First-principles data

r²SCAN+rVV10 predicts that CsAsSe3 in P21 has a 5p-projected electron count per Cs site in the occupied bands of 6.0, a DOS-weighted average of E − E_VBM over occupied Cs 5p states of -7.81 eV, a 4s-projected electron count per As site in the occupied bands of 1.8, a DOS-weighted average of E − E_VBM over occupied As 4s states of -10.38 eV, a 4p-projected electron count per As site in the occupied bands of 3.0 and a 4p-projected electron count per Se site in the occupied bands of 4.4. r2SCAN meta-GGA gives LaBi2O4Br in P4/mmm an ab-plane effective electron mass of 0.23 m0 and an effective mass of electrons along the crystallographic c axis of 0.62 m0.